According to r²SCAN+D3(BJ), a 2D sheet of TaS2 has an E_form of -1.15 eV/atom.
According to GGA-PBE, CoPt2Ni2 (R3m) has a magnetic moment per atom of 0.75 μB per atom.
At the PET-OMAD-S (machine-learned potential) level, TiNbCN (P3m1) shows an atomic volume of 10.2 Å^3/atom.
According to rSCAN, TaNb3BiAsP2 (Pmm2) (1 + 1 superlattice) has a theoretical electronic band gap of 0.00 eV.
At the LDA level, a 2D sheet of C (two layers, parallel, C over C) shows a binding energy per unit area between the two layers of 0.088 J m-2.
At the PET-OMat-S (machine-learned potential) level, Ni2SbAs (P-6m2) shows an E_form of -0.24 eV/atom.
According to LDA, Lu2Au2SnGe (P3m1) (1 + 1 superlattice) has an electronic DOS in a window of about ±0.4 eV centered on the Fermi energy of 0.171 states/eV per atom.
According to SevenNet-0 (machine-learned potential), La2SbF2Cl (P4mm) (remark: doubtful: it relaxed to a cell whose proportions differ from the given one's by over 8%) has an E_form of -2.70 eV/atom.
According to GGA-PBEsol, V3Mn3Pb2 (P-6m2) has an electronic DOS in a window of about ±0.4 eV centered on the Fermi energy of 0.849 states/eV per atom, a spin polarization P close to the Fermi level of 22.73 % and a largest local spin magnetic moment μ_spin of 1.263 Bohr magnetons.
According to PET-MAD-S 1.6 (machine-learned potential), Ta2W2CN (P2/m) has an E_form of -0.46 eV/atom.
According to PBE+D3(BJ), a 2D sheet of NbOS (two layers, turned 180°, O over Nb) has an electronic DOS in a window of about ±0.2 eV centered on the Fermi energy of 1.183 states/eV per atom and a binding energy per unit area between the two layers of 0.462 J m-2.
According to r²SCAN+rVV10, WMoSe2S2 (P-6m2) (2 + 2 superlattice) has an E_form of -0.82 eV/atom.
According to LDA, a 2D sheet of ScSbSeTe2 (two layers, parallel, Te over Se) has a theoretical electronic band gap of 0.00 eV.
According to PET-OMAD-S+D3(BJ) (machine-learned potential), Al2Ga2PAs2Sb (Amm2) (1 + 1 superlattice) has an atomic volume of 22.9 Å^3/atom.
Measurements on ZnCO3 (R-3c) find a formation enthalpy of -192.9 kcal/mol (298 K). According to PBE+D3(BJ), calcite-type ZnCO3 (remark: doubtful: it includes the strain energy of another functional's geometry) has an E_form of -1.42 eV/atom.
At the revPBE level, ZrTi (P-3m1) (2 + 2 superlattice) shows an atomic volume of 20.8 Å^3/atom.